DFT results

* rhombohedral Mn4WVCr2 (space group R-3m, #166), +0.75% biaxial strain in the (0001) plane: DFT-PBEsol cell length a 4.051 angstrom, c lattice constant 19.61 angstrom, density ρ 9.984 g/cc, ⟨dNN⟩ 2.397 angstrom, minimum first-shell distance around V 2.395 angstrom, d_max from V to its first coordination shell 2.462 angstrom
* BiVO4 (space group P-4m2): DFT-PBE cell length a 3.459 angstrom, c lattice constant 6.194 angstrom, density ρ 7.258 g/cc, ⟨dNN⟩ 2.042 angstrom, minimum first-shell distance around Bi 2.213 angstrom, d_max from Bi to its first coordination shell 2.213 angstrom; vs measured: BiVO4 (pucherite, Pbcn): density = 6.69 g/cm³
* hexagonal Pd3Co5 (space group P-6m2, #187): DFT-PBE cell length a 2.640 angstrom, c lattice constant 16.88 angstrom, density ρ 10.01 g/cc, ⟨dNN⟩ 2.524 angstrom
* tetragonal Ta2AgLaO7 (space group I-4m2, #119), -1% uniaxial strain along [110]: DFT-PBE cell length a 3.905 angstrom, c lattice constant 21.81 angstrom, density ρ 7.196 g/cc, ⟨dNN⟩ 2.053 angstrom, minimum first-shell distance around O 1.811 angstrom, d_max from O to its first coordination shell 2.281 angstrom
* tetragonal Ga2YLaO6 (space group P4/mmm, #123), at 6 GPa: DFT-PBEsol cell length a 3.793 angstrom, c lattice constant 7.580 angstrom, density ρ 7.053 g/cc, ⟨dNN⟩ 2.045 angstrom, minimum first-shell distance around O 1.872 angstrom, d_max from O to its first coordination shell 1.918 angstrom
* orthorhombic Ti4CN3 (space group Cmmm, #65), +1% biaxial strain in the (100) plane: DFT-PBE cell length a 6.009 angstrom, cell length b 8.624 angstrom, c lattice constant 3.044 angstrom, density ρ 5.168 g/cc, ⟨dNN⟩ 2.134 angstrom, minimum first-shell distance around C 2.129 angstrom
* tetragonal FeCuNa4F8 (space group I4/mcm, #140): PBE+U cell length a 5.823 angstrom, c lattice constant 23.25 angstrom
* orthorhombic Si2CGe (space group Pmn21, #31): DFT-PBEsol cell length a 3.379 angstrom, cell length b 7.147 angstrom, c lattice constant 4.864 angstrom, density ρ 3.981 g/cc, ⟨dNN⟩ 2.015 angstrom